Computed values

ordered Zr₀.₅Hf₀.₅O₂ (I4̄m2, #119), (100) facet, d_slab = 4.0 Å by GGA-PBE => electron affinity (EA) 2.83 eV
zinc-blende GaAs (F-43m), (110) surface, 10.2 Å film by HSE06@PBE => electron affinity (EA) 3.88 eV; vs experiment: electron affinity 4.07 eV (single crystal, (110) face, photoelectric threshold minus gap)
monoclinic InGaO₃, (100) facet, d_slab = 12.7 Å by HSE06@PBE => electron affinity (EA) 4.56 eV
MgSn₅O₆ (magnesium tin oxide) (Cm, #8), freestanding sheet, 2L by r2SCAN+rVV10 (remark: doubtful) => electron affinity (EA) 3.32 eV
Ga2O3 (R-3), (11-20) surface, 10.2 Å film by PBE+D3 => electron affinity (EA) 5.65 eV; vs experiment: Ga2O3 (β): electron affinity 4 eV (bulk)
CdHg₂STe₂ (P3m1, #156), (112̄0) facet, d_slab = 4.5 Å by GGA-PBE => electron affinity (EA) 3.79 eV
Au₂O₃ (gold oxide) (Fdd2, #43), (010) facet, d_slab = 12.8 Å by r2SCAN+D4 => electron affinity (EA) 6.28 eV
InSb (indium antimonide), thin film exposing the (110) face, thickness t ≈ 14 Å by DFT-LDA => electron affinity (EA) 4.18 eV
SnGeS2Se2 (Pm), sheet, 1 layer by r²SCAN (remark: doubtful) => electron affinity (EA) 5.74 eV
Ge-IV, (110) facet, 4.9 Å thick hydrogen-passivated film by revPBE => electron affinity (EA) 3.51 eV
ordered Sn₀.₅Ge₀.₅O₂ (I4̄m2, #119), (100) facet, d_slab = 7.8 Å by AM05 => electron affinity (EA) 5.01 eV
rutile TiO₂ (P4₂/mnm, #136), (101) facet, d_slab = 7.5 Å by GGA-PBE => electron affinity (EA) 4.58 eV; vs experiment: TiO2 (rutile, P42/mnm): electron affinity 3.9 eV (approximate)
InAl2GaAs3Sb (Cm), (010) surface, 10.4 Å film by DFT-LDA => electron affinity (EA) 4.30 eV
Al4TeSeS2, sheet by PBE0+D3(BJ)-ATM (remark: doubtful) => electron affinity (EA) 3.39 eV
TlAlPAs (P3m1, #156), (112̄0) facet, d_slab = 10.3 Å by r²SCAN => electron affinity (EA) 4.28 eV
HfZr₂S₆ (hafnium zirconium sulfide) (P3̄m1, #164), (112̄0) facet, d_slab = 4.7 Å by DFT-LDA => electron affinity (EA) 4.99 eV
Li₂HOI (Pnma, #62), (001) facet, d_slab = 9.7 Å by GGA-PBEsol => electron affinity (EA) 1.96 eV
In₃AlGaN₂Sb₃ (Cm, #8), (010) facet, d_slab = 8.0 Å by r²SCAN => electron affinity (EA) 4.21 eV
c-Si, (001) facet, 16.3 Å thick hydrogen-passivated film by DFT-LDA => electron affinity (EA) 4.17 eV
GaAl2SbAs2 (I-4m2), (100) surface, 8.4 Å film by r²SCAN => electron affinity (EA) 4.04 eV
reidite (ZrSiO4) (I41/a), (001) surface, 13.1 Å film by r²SCAN => electron affinity (EA) 3.17 eV
ordered Bi₂S₀.₅Se₁.₅Te (C2/m, #12), freestanding sheet, 1L nanosheet by PBE+D4 => electron affinity (EA) 4.54 eV
YAlInN3 (P3m1), (11-20) surface, 6.5 Å film by r2SCAN0 => electron affinity (EA) 3.09 eV
GaAlNP (Cm, #8), (010) facet, d_slab = 7.0 Å by HSE06@PBE => electron affinity (EA) 3.53 eV